1. amorphous 3:1:1 indium-gallium-zinc oxide, O atom (neighbours Ga at 1.86 Å (which has 4 O), In at 2.09 Å (5 O), In at 2.17 Å (6 O), In at 2.60 Å (6 O)), quenched sample no. 3, free of defects: r2SCAN (remark: not checked against measurements; a learned potential made the glass) initial-state O 1s core-level binding energy shift relative to the O average in the defect-free film -0.01 eV
2. Si–O bond-breaking reaction of the SiO₂ model cluster Si(OH)₃-OSi(OH)₃ with HF and HCl in water, associative mechanism, 3 additional explicit waters, preformed etchant complex at 1 mol/L: r2SCAN-D4/SMD//B3LYP-D4 (remark: this method missed its lab check; the change with temperature is unreliable) log10 of the per-bond transition state theory rate in s⁻¹ at 80 °C with 1 M preformed etchant complex 4.7
3. formation of 2 H* from surface-bound H₂ on the (10-15) facet of Ru with 2.4 Cp rings per nm² already adsorbed, 1.69 nm² surface supercell: RPBE//rev-vdW-DF2 (remark: the search may have missed a lower arrangement of the layer) barrier height from the adsorbed reactant to the transition state 0.01 eV, reverse barrier referenced to the products adsorbed separately 0.58 eV, transition-state energy referenced to the vapor-phase reactant -0.22 eV
4. HfO2/SiO2 on Si(001) (model 2), Hf atom (bonded to 7 O at 2.02 to 2.79 Å; 4.2 Å into the amorphous HfO2 from the SiO2/HfO2 interface nearest the channel's upper face) in a stack: PBEsol ΔSCF on HSE06 geometries (remark: atoms' shifts narrowly missed their lab check; one small model of the interface; a final state kept from drawing electrons into an empty level; the frozen core made Hf's shifts 21% too large in test molecules) Hf 4f binding energy shift relative to the average inside the amorphous HfO₂ 0.33 eV, Hf 4f BE shift due to initial-state effects, relative to the average BE inside the a-HfO₂ layer 0.35 eV, screening contribution to the Hf 4f binding energy shift relative to the average in the amorphous HfO₂ interior -0.02 eV
5. F at the Σ19 (116)[1-10] symmetric tilt grain boundary in bcc Mo, interstitial, 1.63 solute atoms per nm²: r2SCAN + Landauer transport (remark: this method missed its lab check on pure metals' clean boundaries; may not be converged) excess specific resistance relative to the clean boundary 0.119 fΩ m², RA 0.970 fΩ m², mean electron reflectance 54.5 %, Landauer conductance divided by cross-sectional area 0.5617 ×10¹⁵ S/m²
6. P substituted for one Ta atom 0.6 Å beneath the N-terminated (10-11) surface of ε-TaN, optimized geometry has P off its nominal site: r2SCAN+rVV10 on rescaled rev-vdW-DF2 geometries (remark: the same calculation in rev-vdW-DF2 missed its lab check on pure metals; reference state: metastable, as a structure with a displaced host atom lies lower) segregation energy ΔE_seg referenced to a like site 3.7 Å beneath the surface (negative values favour this site) -4.75 eV
7. freestanding (110)-oriented nonpolar Pbcn HfO₂ thin film with a thickness of 4 cation layers, indexing cell 4.9 Å × 5.7 Å × 5.2 Å, H₂O uptake of 2 per 39 Å² per side: PBEsol on r2SCAN+rVV10 geometries (remark: the same calculation in r2SCAN+rVV10 missed its lab check) surface energy γ (mean of both faces, relative to the crystal and free H2O at 0 K) -0.1 J/m2, energy of adsorption on the initially bare film, per H₂O (negative when energetically favoured) -1.879 eV
8. gaseous HfHCl3⁺, doublet, cation of: trichlorohydridohafnium: ωB97X-D3(BJ) zero-point vibrational energy (ZPVE) 0.237 eV, harmonic frequency of the softest vibrational mode 30 1/cm, highest vibrational frequency in the harmonic approximation 1368 1/cm
9. gaseous GaCl2(NMe2), name: dichloro(dimethylamido)gallium: ωB97X-D3(BJ) zero-point vibrational energy (ZPVE) 2.330 eV
10. CoSi₂ (space group Fm-3m), C1 (fluorite) structure, fully relaxed tensile deformation in the [111] direction: r2SCAN (remark: the structure may change to another form before the highest stress) bond length d of the most stretched Si–Si pair at a tensile strain of 22.5% 3.095 angstrom
11. amorphous InGaZnO4 of low density (5.24 g/cm³), O atom (neighbours Ga at 1.80 Å (which has 3 O), Zn at 1.94 Å (4 O), Zn at 1.95 Å (4 O); 2.91 Å from the defect) at an O vacancy holding one H (charge +1; as H on metal; the missing O was bonded to 2 Ga and 1 Zn; nearest metals Ga at 1.7 Å, Ga at 1.8 Å, Zn at 3.4 Å, Ga at 3.9 Å and In at 3.9 Å): LAK ΔSCF on r2SCAN geometries (remark: not checked against measurements; a learned potential made the glass; without the cell's charged background, about 0.2 eV higher per unit of positive charge) O 1s core-level binding energy shift relative to the O average in the defect-free film -0.35 eV
12. amorphous HfSiO₄ network, reaction Si-O + H2 → Si-H + H-O of one molecule with one Si-O bond, single site picked for low TS energy, d(Si–O) = 1.62 Å, attacked Si coordination 4 O, leaving O coordination 1 Si + 2 Hf, angles to the bond at that O = 98°, 155°: r2SCAN+rVV10 (remark: not checked against measurements; a learned potential made the glass; the search is unsure in glasses with a metal) ΔE(free molecule + empty glass → pre-reaction complex) 0.18 eV
13. InP (space group F-43m), in tension along [110], other stresses relaxed: r2SCAN volume strain ε_V in tension at ε = 26.2% 2.2 %, volume strain ε_V in tension at ε = 27.5% 0.6 %
14. gaseous FeI(CO)3, name: tricarbonyliodoiron: B2GP-PLYP-D3(BJ)//ωB97X-D3(BJ) (remark: not checked against measurements; a ground state's spin is unsure) first vertical ionization energy 8.91 eV, adiabatic ionization potential 8.51 eV
15. gaseous SiH2(OSiH3), name: dihydrido(siloxo)silicon: PBE0-D3(BJ)//ωB97X-D3(BJ) (remark: not checked against measurements) first vertical ionization energy 8.33 eV, adiabatic ionization potential 7.17 eV, vertical electron affinity (VEA) 0.64 eV, EA_ad 1.40 eV, vertical detachment energy (VDE) of the anion 2.16 eV
16. 2H-MoS2 (space group P63/mmc), Co on Mo's site, with the pure elements as reservoirs: rev-vdW-DF2 with HSE06 band edges (remark: not checked against measurements) E_form (E_F at midgap) 4.03 eV, stable charge state q at midgap E_F -1 e
17. Pt2CuAl (space group P4/mmm), r2SCAN structure: r2SCAN + Boltzmann transport with a constant relaxation time (remark: this method missed its lab check on Hall coefficients for a constant mean free path) low-field ordinary Hall constant at 295 K for a field applied along the a direction (positive if hole-like) 3.30 ×10⁻¹⁰ m³/C, low-field ordinary Hall coefficient R_H at 295 K for B ∥ c 9.32 ×10⁻¹⁰ m³/C, low-field ordinary Hall constant at 295 K, averaged over field directions (positive if hole-like) 5.31 ×10⁻¹⁰ m³/C
18. CH₃CCH(ads) on Cu(111): detailed balance with unit sticking on rev-vdW-DF2 (remark: this method missed its lab check on binding energies) log10 of the rate constant for desorption in s⁻¹ at 200 °C 2.8, log10 of the rate constant for desorption in s⁻¹ at 300 °C 5.2, log10 of the rate constant for desorption in s⁻¹ at 400 °C 6.9
19. O vacancy in the vicinity of the a-InGaZnO₄/a-Al₂O₃ interface, 6.4 Å into the amorphous InGaZnO4 from interface 1, total charge 0, reaction: the O vacancy + H2 → 2 H on its cations: r2SCAN (remark: one path at one site in one model; an end point may not be fully relaxed; more than one step, with one saddle converged; not checked against measurements) forward barrier height 1.49 eV
20. m-ZrO₂ (011) slab in vacuum (P21/c, 8 cation layers), pristine surfaces, ε_biaxial = +1.5%: r2SCAN+rVV10 (remark: not checked against measurements) surface energy γ (mean of both faces, relative to the equally strained crystal) 1.7 J/m2, relative energy (unstrained monoclinic P21/c bulk taken as zero) 544.9 meV per cation, E_bulk(parent crystal, same strain) − E_bulk(monoclinic P21/c, unstrained) 13.8 meV per cation, absolute difference in E_vac between the top and bottom surfaces 0.00 eV
21. the gas-phase ion-pair formation e⁻ + BCl(NH3) → BCl⁻ + NH3⁺ + e⁻: PBE0-D3(BJ)//ωB97X-D3(BJ) (remark: not checked against measurements) thermodynamic threshold (T = 0 K) 10.28 eV
22. Ir_5 on the (101) face of α-cristobalite SiO₂, single silanol number 4.9 OH/nm², most stable cluster geometry obtained, surface reaction not included: r2SCAN+rVV10 (remark: this method missed its lab check; may include a change of the surface itself; rests on an intact structure that is metastable against reacting with the surface) energy per atom to break the cluster up completely into isolated adatoms on the surface 2.70 eV, adatom detachment energy (one atom, final state an isolated adatom) 3.20 eV, E/atom above the bulk metal 3.56 eV, E_b = (E_slab + n E_atom − E_cluster/slab)/n 4.02 eV, reaction energy for dissociation into adsorbed fragments of 3 and 2 atoms 3.93 eV
23. interstitial Mo atom in hydrogenated amorphous silicon containing 10 at.% hydrogen, charge q = +2, E_F − E_VBM = E_g/2, mean of the per-cell minimum-energy sites: r2SCAN (remark: not checked against measurements; a learned potential made the glass; charge or spin leaves the guest in some cells; the glass settled further in some cells) solution energy with bulk molybdenum as the reference state 1.04 eV, solution energy relative to a free Mo atom -4.58 eV
24. the gas-phase ion-pair formation e⁻ + GeMeCl → GeCl⁺ + CH3⁻ + e⁻: PBE0-D3(BJ)//ωB97X-D3(BJ) (remark: not checked against measurements) thermodynamic threshold (T = 0 K) 10.15 eV
25. NiSi (space group Pnma), randomly placed Ni atoms on Si sites, 6.2 per 100 lattice sites, or 12% of the Si sites: PBEsol (remark: many defects may have changed form on relaxing; a cell changed shape, which a film might not allow; not fully relaxed) crystal density 6.47 g/cm3, relative volume difference from the pristine crystal with the same number of sites (uncertain by 0.5 percentage points or more) -1.8 %
26. AbA BcB-stacked Janus bilayer MoSSe (Se-Mo-S/S-Mo-Se), anion positions in capital letters, lowest atomic plane first: HSE06 on r2SCAN+rVV10 geometries (remark: not checked against measurements) valence band edge E_v at the zone centre relative to the vacuum above the top surface -5.111 eV, contribution of layer 1 from the bottom to the valence band maximum 48 %, contribution of layer 2 from the bottom to the valence band maximum 52 %, K-point conduction-band minimum (CBM) measured from the upper-surface vacuum level -3.695 eV, fraction of the CBM state localized on layer 1 from the bottom 100 %, fraction of the CBM state localized on layer 2 from the bottom 0.00 %
27. Si, (Zn_Si + Fᵢ) complex, charge +1, spin 1, about Cs symmetry, nucleus: Si with 4 Si at 2.34 to 2.36 Å, 3.68 Å from the atom with the most spin: HSE06 (remark: the ground state is unsure; not fully relaxed; sensitive to the k-mesh) ∫(ρ↑ − ρ↓) dV over the atom's Voronoi cell 0.042 electrons, N_s↑ − N_s↓ in the atom's PAW sphere 0.002 electrons, integrated p spin density inside the atomic PAW sphere 0.018 electrons, d-projected spin magnetization within the atom's PAW sphere 0.001 electrons
28. bare (110) face of tungsten, full inhibitor layer of chlorotrimethylsilane (bound by SiMe3Cl → SiC3H9* + Cl*), surface cell area 1.48 nm², 2.0 molecules nm⁻²: rev-vdW-DF2//r2SCAN+rVV10 (remark: r2SCAN+rVV10 missed its lab check on layers' densities and losses; its electronic state is in doubt) mean per-molecule reaction energy (ΔE) -2.09 eV, reaction energy of re-inserting the least stable molecule into the layer -2.08 eV
29. the gas-phase reaction CH3CH(CH3)NHCCH → CH3CHCH3 + CHCNH: r2SCAN+rVV10//PBE0-D3(BJ) (remark: not checked against measurements) Δ_rH(298 K) 237.4 kJ mol⁻¹
30. the reaction IrF6* + H* → IrF5* + HF* on Ir(211): rev-vdW-DF2 (remark: this method puts whole depositions too far uphill) reaction energy with each species adsorbed separately -0.71 eV
31. gaseous Ir(N2), name: (dinitrogen)iridium: CCSD(T)//ωB97X-D3(BJ) (remark: not checked against measurements) first vertical ionization energy 8.35 eV, adiabatic ionization potential 8.30 eV, vertical electron affinity (VEA) 1.23 eV
32. 4H-SiC, point defect Cd_Si, Si_h site, net magnetic moment 2 μB when the charge is 0 and 1 μB when it is -1: HSE06 + one-dimensional multiphonon theory (remark: the carrier changes its orbital on the way; from an extrapolated curve; other routes probably dominate; such values missed their lab check badly, and real capture can be far faster) direct non-radiative multiphonon capture cross-section for holes at 300 K, defect initially in charge state -1 3.3e-16 cm², direct non-radiative multiphonon capture cross-section for holes at 150 K, defect initially in charge state -1 4.1e-16 cm², direct non-radiative multiphonon capture cross-section for holes at 450 K, defect initially in charge state -1 4.2e-16 cm², hole capture coefficient C_p at 300 K by direct multiphonon capture, initial charge state -1 3e-09 cm³/s, apparent activation energy E_σ for hole capture at charge -1, from the cross-section near 300 K 0.01 eV